Computed values

intermetallic VFeCo₆ (space group P6̄m2, #187) by WC (remark: doubtful) → density of states within about 0.2 eV of the Fermi level 1.196 states/eV per atom, spin polarisation near the Fermi level -30.12 %, largest spin moment on one atom 2.183 μB
Hf2CuAs4 (space group P-4m2) by HSE06 → calculated band gap 0.00 eV
intermetallic CaPd₅AlGa (space group Fmm2, #42) by OFR2 → density of states within about 0.4 eV of the Fermi level 0.340 states/eV per atom
InMgTiCl6 (space group P312), on the lattice of InCdTiCl6 by TASK → magnetic moment 0.11 μB per atom
intermetallic Sc₅PtAu₄ (space group P4/mmm, #123) by PBEsol → formation energy -0.90 eV per atom
MgCuZn₂O₄ (magnesium copper zinc oxide) (space group I4̄2m, #121), pressure: 4 GPa by CHGNet 0.3.0 (machine-learned potential) → volume 11.8 Å³ per atom
CuInSb (copper indium antimonide) (space group I4mm, #107) by r²SCAN+SOC (remark: doubtful: it includes the strain energy of another functional's geometry) → formation energy 0.21 eV per atom
Na₂SnCl₄ (sodium tin chloride) (space group Cmmm, #65) by PBEsol → formation energy -1.49 eV per atom